Formula & System & Method & Remark & Result \\
\hline
I4$_{1}$/amd Mo$_{2}$N(101) on Fm-3m Mg$_{2}$Ge(110) & - & r2SCAN+rVV10 with HSE06 band edges & this method failed a lab check: a barrier's change between two metals on one substrate & n-type Schottky barrier 0.34 eV; p-type Schottky barrier 0.08 eV \\
film of crystalline WN on a-Al$_{2}$O$_{3}$, with 4.5 interfacial O atoms per nm² & - & DFT (r2SCAN) & a learned potential made the glass; this method failed its lab check & effective work function 5.044 eV \\
Pd(001)/GaAs(001) interface with Sb on the As site & 1.56×10¹⁴/cm² & hybrid DFT (HSE06) & an idealized interface; the same calculation in r2SCAN failed its lab check on Si and Ge & dopant energy on the As sublattice deep inside GaAs, relative to the primary interface site 0.24 eV; relative energy for As-site substitution in the fourth GaAs atomic layer (main interface site = 0) 0.22 eV; site energy when replacing arsenic in the second atomic layer of GaAs, with the main interface site taken as zero 0.00 eV \\
junction between Al$_{0.6875}$In$_{0.3125}$N and GaN, pseudomorphic on GaN(0001) & - & HSE06 with spin–orbit coupling & - & conduction band offset ΔE$_{c}$ (positive if lower in Al0.6875In0.3125N) 0.211 eV; computed band gap of GaN 3.223 eV \\
P-62m TaN(10-10) on a Pnma Li$_{3}$PO$_{4}$(100) substrate & - & r2SCAN+rVV10 & - & d$_{min}$ (film–substrate) 2.01 angstrom; potential step due to the interface dipole 1.75 eV \\
Hf contact on CdTe(001) & - & r2SCAN with HSE06 band edges & this method failed a lab check: a barrier's change between two contacts on one III–V crystal; this method failed a lab check: a barrier's change between two nitrides or other such compounds on Si or Ge & n-type Schottky barrier 0.34 eV; p-type Schottky barrier 0.90 eV \\
V on ZnTe(001) & - & DFT (r2SCAN) & - & interfacial energy γ 0.76 J/m^2 \\
junction between PbTiO$_{3}$ and KNb$_{0.75}$Ta$_{0.25}$O$_{3}$, pseudomorphic on PrScO$_{3}$(001) & - & a dielectric-dependent hybrid with spin–orbit coupling & - & valence band offset ΔE$_{v}$ (positive if lower in KNb0.75Ta0.25O3) 0.965 eV; computed band gap of PbTiO$_{3}$ 2.304 eV; computed band gap of KNb0.75Ta0.25O3 2.945 eV \\